When Li2TaAsO6 [R-3] is calculated with PET-OMAD-S (machine-learned potential), the volume is 9.7 Å³ per atom.